{"formula": "GaPtPdMg", "sg": "F-43m, #216", "xc": "r²SCAN", "cell volume per atom [A^3/atom]": 14.9}
{"formula": "ZrLiSbS4", "sg": "Imma, #74", "xc": "r²SCAN", "cell volume per atom [A^3/atom]": 23.1}
{"formula": "Pd3Rh2", "sg": "R-3m, #166", "xc": "r²SCAN", "cell volume per atom [A^3/atom]": 14.4}
{"formula": "AlCoNi2", "sg": "F-43m, #216", "xc": "r²SCAN", "cell volume per atom [A^3/atom]": 11.3}